* CoO₆ReSr₂ [P2₁/c, No. 14], (010) surface, slab thickness = 11.0 Å: CHGNet 0.3.0 (machine-learned potential) (remark: not the ground state) surface energy 0.69 J/m2
* GaHf₂N [P6₃/mmc, No. 194], (101̄0) surface, slab thickness = 5.5 Å: DFT (PBEsol) surface energy 2.24 J/m2